crystal  symmetry  case  functional  total spin population on the B atoms [electrons]  total spin population on the Cr atoms [electrons]  total spin population on the N atoms [electrons]
BN  F4̄3m  Cr_B defect, +1 charge state, spin-1, nearly tetrahedral (T_d)  DD-PBE0 on HSE06 geometries  0.14  1.96  -0.09